| compound | space group | case | method | maximum long-time d-shell magnetic moment in the paramagnetic phase [μ_B] | maximum instantaneous local moment of a d shell [μ_B] | mass enhancement m*/m |
|---|---|---|---|---|---|---|
| NbMo2Se4Te2 | P-6m2, No. 187 | - | PBEsol+DMFT | 0.274 | 1.767 | 1.125 |
| KCaNb2O6 | Cmmm, No. 65 | [010]–[001] shear strain: +4.5% | PBEsol+DMFT | 0.124 | 1.420 | 1.141 |
| 1T-MoS2 | - | under an applied pressure of 2 GPa | PBEsol+DMFT | 0.105 | 1.766 | 1.090 |
| WMn2Ge | P4/mmm, No. 123 | - | PBEsol+DMFT | 0.221 | 1.908 | 1.315 |